We ran r²SCAN+rVV10 on the reaction As-Se + H2 → As-H + H-Se of one molecule with one As-Se bond in a-As<sub>2</sub>Se<sub>3</sub> (transition structure for scission of a representative 2.42 Å bond in a 91° As–Se–As bridge, target As bound to 3 Se, departing Se to 2 As) (remark: a learned potential made the glass; the attacked bond doesn't fully break) and found that its partial charge of the attacked arsenic from Bader analysis is 0.64 e, its net Bader charge on the departing Se is -0.18 e, its Bader charge of the molecule's attacking hydrogen is -0.26 e and its AIM charge on the hydrogen atom being transferred is 0.10 e.